Simulation summary

MgO, complex formed by a vacant oxygen site and a fluorine dopant on an oxygen site (Va_O–F_O)
functional: r2SCAN
remark: at or just beyond a band edge in HSE06
transition level ε(+/0) measured from the VBM: 5.80 eV

Sr2La2Cr3MoO12 (space group C2/m)
functional: r²SCAN+U
cell volume per atom: 11.9 Å^3/atom